Computed values

NbSiAs (P4/nmm, tetragonal), +1% biaxial strain in the (001) plane by DFT (PBEsol) → DOS within ~0.2 eV of EF 0.240 states/eV per atom, Drude plasma energy ħω_p averaged over directions 2.063 eV, ħω_p,ab 2.067 eV, c-axis Drude plasma frequency 2.053 eV, orientationally averaged ρλ figure of merit 48.98 10⁻¹⁶ Ω m², ρ0λ within the basal plane 48.26 10⁻¹⁶ Ω m²
wurtzite AlN (P63mc), -0.5% biaxial strain in the (0001) plane by DFT (PBEsol) → perpendicular strain ε⊥ along the (0001) normal 0.298 %
TaNb2 (I4/mmm, tetragonal) by MACE-MPA-0 (machine-learned potential) → lowest ω_opt(Γ) (< 0 if imaginary) 138.8 cm^-1
argutite (GeO2), +1.5% biaxial strain in the (001) plane by GW (G0W0 from PBEsol) → calculated band gap 3.47 eV; vs observed: unstrained GeO2 (rutile, P42/mnm): optical gap = 5.35 eV (direct-allowed transition)
HfWAlC (P-6m2, hexagonal) by PET-OMAD-S (machine-learned potential) → lowest ω_opt(Γ) (< 0 if imaginary) 57.85 cm^-1
InScN2 (P-4m2, tetragonal) by GW (G0W0 from PBE) → calculated band gap 2.07 eV
face-centered cubic Ir, +1.5% biaxial strain in the (001) plane by DFT (PBE) → ρ0λ within the basal plane 3.638 10⁻¹⁶ Ω m², ρλ along the c-axis 3.862 10⁻¹⁶ Ω m²
Nb2MoCN2 (P-6m2, hexagonal) by r2SCAN meta-GGA → ab-plane electron-phonon resistivity at 300 K 27.28 uOhm cm, EPC constant λ 0.276, 300 K electron mean free path 7.234 nm
La4BiSb3 (Pm-3m, cubic) by DFT (PBEsol) → Hill shear modulus 30.33 GPa, E_Hill 77.15 GPa, highest Γ-point phonon frequency of the simulation cell 133.8 cm^-1, LaSb–LaBi mixing energy (Fm-3m endmembers as reference) 2.328 meV/atom, Hill-averaged Poisson ratio 0.272, longitudinal acoustic velocity (polycrystalline average) 3.743 km s⁻¹
rutile-type PdF2 by DFT (PBEsol) → DOS within ~0.2 eV of EF 0.765 states/eV per atom
YCuAs2 (P4/nmm, tetragonal) by PET-OMAD-S (machine-learned potential) → Hill shear modulus 41.85 GPa, E_Hill 109.3 GPa, C11 171.7 GPa, C12 62.90 GPa, C13 60.38 GPa, C33 140.0 GPa
CaSnF6 (Fm-3m, cubic) by r2SCAN meta-GGA → formation enthalpy -3.32 eV atom⁻¹